{"formula": "CuAu-type In0.5Ga0.5As", "case": "neutral gallium-on-arsenic antisite defect, 32-atom cell, from the pure elements", "xc": "PBE+D3", "remark": "doubtful: it includes the strain energy of another functional's geometry", "energy of formation [eV]": 1.76}